Calculated properties

Within LDA, Ge3Si in P-4m2, #115 is found to have a calculated direct gap E_g,dir of 0.552 eV.
Within PBE, TlYS2 (thallium yttrium sulfide) in R-3m, #166 is found to have a calculated direct gap E_g,dir of 2.400 eV.